First-principles data

r2SCAN meta-GGA predicts that an O atom (neighbours Ga at 1.84 Å (which has 4 O), Ga at 1.85 Å (4 O), In at 2.21 Å (6 O)) in InGaZnO₄ in the amorphous state (quenched sample no. 8, free of defects) (remark: not checked against measurements; a learned potential made the glass) has an O 1s binding energy shift without final-state effects, relative to the O average in the defect-free film of 0.30 eV.